{"formula": "the 180° domain wall on (010) in polar orthorhombic (Pca21) ZrO2", "case": "with the tetragonal pattern reversed and the polar layers in register, which is locally Pbca, at -2% biaxial strain across the polar axis", "xc": "r²SCAN+rVV10", "remark": "not checked against measurements", "calculated band gap (of a single domain, on the supercell's k-mesh) [eV]": 4.38, "calculated band gap (with the walls, on the supercell's k-mesh) [eV]": 4.35, "valence band edge relative to a single domain's [eV]": -0.01, "conduction band edge relative to a single domain's [eV]": -0.04}
{"formula": "polar orthorhombic (Pca21) Hf0.5Zr0.5O2 with Lu on 6.25% of the cation sites and compensating vacancies on 1.56% of the O sites", "case": "stress-free, one quasi-random Hf15Zr15Lu2O63 cell, uniform polarization reversal through the tetragonal structure", "xc": "HSE06 on r²SCAN+rVV10 geometries", "calculated band gap (at the transition state) [eV]": 5.37}
{"formula": "5-layer stack of BN in Ab Bc Ab Bc Cb stacking", "case": "site order: bottom to top, uppercase = anion", "xc": "DFT-LDA", "remark": "not checked against measurements", "calculated band gap [eV]": 4.04}
{"formula": "antipolar orthorhombic (Pbca) Hf₀.₅Zr₀.₅O₂ doped with 6.25 cat.% Y, charge-compensated by oxygen vacancies on 1.56% of the O sites", "case": "coherent with the (001) plane of the polar phase at +2% biaxial strain, in its own most stable orientation, one SQS supercell (Hf₁₅Zr₁₅Y₂O₆₃)", "xc": "HSE06 on r²SCAN+rVV10 geometries", "remark": "not checked against measurements", "calculated band gap (counting any defect levels) [eV]": 5.09}